First-principles data

compound & space group & theory & volume [Å³/atom] \\
\hline
BiWSbO6 & C2 & HSE06 & 14.4 \\